Task: estimate the VASP (PBEsol) result for the ruthenium (10-11) twin interface containing beryllium and copper solutes.
Answer: ideal work of separation 5.47 J/m2, embrittling potency ΔE_emb 0.637 eV per solute and grain-boundary expansion e_GB 0.812 angstrom

Q: What does GGA-PBE give for the TaC–HfO2–SiO2 heterostructure with 2.5 nm of HfO2, 0.5 nm of SiO2, an oxygen plane hosting 3 C and a contact plane hosting 4 W?
A: The ideal work of separation is 8.37 J/m2.